Calculated properties

## TaLa₂LiO₆ (C2/m, #12)
derived from G0W0 with the Bethe-Salpeter equation (from r2SCAN) results
calculated optical bandgap mismatch relative to a target of 5.2 eV: 0.34 eV

## MgSrCs₂H₆ (Fm3̄m, #225)
derived from G0W0 with the Bethe-Salpeter equation (from r2SCAN) results
calculated optical bandgap mismatch relative to a target of 5.2 eV: 0.48 eV

## antifluorite Na2S (Fm-3m)
derived from G0W0 with the Bethe-Salpeter equation (from r2SCAN) results
calculated optical bandgap mismatch relative to a target of 5.2 eV: 0.88 eV

## Ba2CaWO6 (I4/m)
derived from G0W0 with the Bethe-Salpeter equation (from r2SCAN) results
calculated optical bandgap mismatch relative to a target of 5.2 eV: 1.41 eV

## Y2O2BrCl (R3m)
derived from G0W0 with the Bethe-Salpeter equation (from r2SCAN) results
calculated optical bandgap mismatch relative to a target of 5.2 eV: 0.37 eV

## LiHS (Ama2)
derived from G0W0 with the Bethe-Salpeter equation (from r2SCAN) results
calculated optical bandgap mismatch relative to a target of 5.2 eV: 0.31 eV

## MgKBr₃ (Pm, #6)
derived from G0W0 with the Bethe-Salpeter equation (from r2SCAN) results
calculated optical bandgap mismatch relative to a target of 5.2 eV: 0.86 eV

## TaAcBa₂O₆ (C2/m, #12)
derived from G0W0 with the Bethe-Salpeter equation (from r2SCAN) results
calculated optical bandgap mismatch relative to a target of 5.2 eV: 0.36 eV

## MgCaRb₂H₆ (Fm3̄m, #225)
derived from G0W0 with the Bethe-Salpeter equation (from r2SCAN) results
calculated optical bandgap mismatch relative to a target of 5.2 eV: 0.14 eV